Calculated properties

DFT-LDA run on ordered Ge0.5Si0.5SbCl in Pmm2, #25, fixed GeSiAs2Cl2 cell (remark: doubtful) finished: density of states within about 0.2 eV of the Fermi level = 0.416 states/eV per atom
revPBE run on AgIn4AuSn4 in C2, #5 finished: density of states within about 0.2 eV of the Fermi level = 0.423 states/eV per atom
revPBE+D3(BJ) run on rock-salt lanthanum arsenide, +1% strain applied along the [111] axis (remark: doubtful) finished: density of states within about 0.2 eV of the Fermi level = 0.114 states/eV per atom
DFT (PBEsol) run on ordered HfS0.5SeTe0.5, two-dimensional crystal, under an in-plane biaxial strain of -1.6% finished: density of states within about 0.2 eV of the Fermi level = 0.154 states/eV per atom, energy relative to the unstrained cell = 5.011 meV/atom, mean in-plane stress, positive in tension = -1.222 N/m